We ran LC-ωPBE-D3(BJ)/SMD//B3LYP-D4 on the aqueous-phase hydrolysis of the W-O linkage by water in the WO2(OH)-OWO2OH cluster representing WO3 (hydrolysis in pure H₂O, 3 explicit waters in addition to the reactants) (remark: this method missed its lab check; the metal has fewer neighbors than in many solids, so may react far more easily than its film; the metal may hold too few waters; ωB97M-V's barriers on metals are below measured ones; forms with a further bridge, which can be much lower, were left out) and found that its ΔG‡ at 25 °C (maximum rise in G from the reactants or any prior minimum) is 36.9 kJ mol⁻¹ and its common logarithm of the transition-state theory (TST) rate per bond per second in pure water at 25 °C is 6.3.
When V-substituted TiO2 (rutile phase, 4 V replacing Ti, 1 Ti vacancy, 12 f.u. cell) (most stable of the configurations considered, sp. gr. P1, a ≤ b (ideal rutile axes), single domain at 0 K, cell fixed at its stress-free shape and volume) is calculated with GGA-PBEsol (remark: the same calculation in r2SCAN+rVV10 missed its lab check; the cell is polar, so this may be a frozen ferroelectric's response; undoped rutile TiO2 comes out much too soft), the minimum principal static relative permittivity is 70.9, the median eigenvalue of the static permittivity tensor εs is 101 and the static dielectric constant κ along the highest-permittivity principal axis is 149.
When the Cu_Ru–Cu_Ru defect pair in Ru (P63/mmc, no. 194) (96 atoms in the defect-free supercell) is calculated with RPBE on rescaled r²SCAN geometries (remark: the same calculation in r2SCAN missed its lab check on indium's pairs in Cu and Ag), the binding energy Eb in the most energetically favorable arrangement identified (positive values indicate attraction) is 0.217 eV.
When an ordered monolayer of the thiol C18H38S (R-SH → RS* + ½ H2, R = octadecyl) on bare CoSi2(111), ending in a Si-Co-Si trilayer (4.1 × 10¹⁴ molecules/cm², 2 per cell) is calculated with rev-vdW-DF2 (remark: not checked against measurements), the reaction energy per molecule relative to the uncoated surface and gas-phase molecules (negative = favorable) is -2.82 eV, the area-normalised energy of reaction between the uncoated substrate and the vapour (negative when exothermic) is -11.5 eV/nm² and the work function of the surface without the monolayer is 5.32 eV.
We ran r²SCAN+rVV10 + harmonic transition-state theory on rescaled r²SCAN geometries and vibrations on diffusion of interstitial Cl in Ta2AlC (tantalum aluminum carbide) (P63/mmc, no. 194) (fastest diffusion direction, in the (001) plane, p(HCl) = p(H2) = 1 bar, assuming a dilute solution and no compound formation) (remark: not checked against measurements) and found that its base-10 logarithm of the permeability in atoms per meter per second at 100 °C is -55.3, its base-10 logarithm of the permeability in atoms per meter per second at 400 °C is -23.0 and its base-10 logarithm of the permeability in atoms per meter per second at 800 °C is -7.9.
When a C self-interstitial neighboring O at an interstitial site in 4H-SiC (net magnetization 1 μB (q = -1), 0 μB (q = -2)) is calculated with HISS (remark: such barriers missed their lab check, and real ones can be far lower), the classical electron-capture energy barrier from the crossing of the configuration-coordinate curves, initial charge -1 is 0.16 eV and the Marcus barrier for electron capture in charge state -1 is 0.08 eV.
When HCHO* → HCO* + H* on Mo(110) precovered with 12.5 CO/nm² (slab cell with a surface area of 1.12 nm²) is calculated with rev-vdW-DF2 (remark: not checked against measurements), the reaction energy for separately adsorbed reactants and products is -0.33 eV.
We ran PBEsol on HSE06 geometries on an Al-on-La substitution neighboring an O monovacancy in hexagonal La2O3 (charge +1, spin 1/2, on the O site with 6 La at a mean 2.73 Å, about Cs symmetry, nucleus: La with 6 O at 2.34 to 2.70 Å, with the most spin) (remark: the isotropic part lacks core polarization) and found that its isotropic hyperfine constant a_iso of ¹³⁹La is 245 MHz and its lanthanum-139 axial hyperfine parameter b (with A∥ = a + 2b) is 28.1 MHz.
When a top Al atom (originally bonded to 3 F and 3 O) carrying 2 dmae (the surface has 2 F fewer; dmae = 2-dimethylaminoethoxide) on fluorinated α-phase Al2O3(0001) with 10.2 F per square nanometre (rebuilt surface, 1.37 nm² simulation cell) is calculated with r²SCAN+rVV10 (remark: the surface has many rebuilt forms, and lower ones may exist), the net Bader charge on the Al atom is 2.61 e, the net Bader charge of all ligands is -1.63 e, the Δz(Al), outward positive is 0.01 Å, the shortest bond distance from the Al atom to the surface is 1.80 Å and the remaining surface coordination of the Al atom, ligands excluded is 4.
When a Ga atom (bonded to 5 O; 3.98 Å from the defect) at an O vacancy with two H 2.2 and 4.7 Å away (charge +2; as one H on metal and a hydroxyl; the missing O was bonded to 2 In, 1 Ga and 1 Zn; the metals nearest to the vacant site are Zn at 2.0 Å, Ga at 2.1 Å, In at 2.5 Å, In at 2.9 Å and Ga at 3.2 Å) in a-In–Ga–Zn–O with cation ratio In:Ga:Zn = 1:2:1 is calculated with LAK on r²SCAN geometries (remark: such values missed their lab check; a learned potential made the glass), the ⁷¹Ga quadrupolar coupling constant C_Q is 14.9 MHz.
We ran HSE06 on r²SCAN geometries on an In atom (bonded to 6 O; to 5 O without the defect; 2.73 Å from the defect) at interstitial H (charge +1; as a hydroxyl; nearest metals Ga at 2.6 Å, In at 2.7 Å, In at 2.7 Å, Ga at 3.0 Å and Zn at 3.4 Å) in a-InGaZnO4 (remark: such values missed their lab check, which had only other elements; a learned potential made the glass; includes a lasting rearrangement of the glass) and found that its ¹¹⁵In nuclear quadrupole coupling constant (C_Q) is -297 MHz.
When the short-circuited Mo(110)/Pca2_1-Hf0.5Zr0.5O2(001)/Mo(110) heterostructure (8 cation planes thick, ordered alloy, bcc Mo strained to fit the film, abrupt single-domain model, polarization counted from cubic fluorite, with Mg in place of all the outermost cations and 1 O removed for each outermost cation at its top interface, polarized toward the top interface) is calculated with RPBE on r²SCAN+rVV10 geometries (remark: not checked against measurements; the film became distorted at an interface), the change in conduction band offset at the top electrode relative to the stoichiometric interface is 0.87 eV.